Calculated properties

At the RPBE at r²SCAN's lattice level, a vacant Si site paired with a S-on-C substitution in 4H-SiC (P63mc, hexagonal) (4H polytype, charge state -1, C1 symmetry, close to Cs) shows an interatomic distance d_S–Si from the defect S, averaged over 3 adjacent Si atoms of 2.186 Å.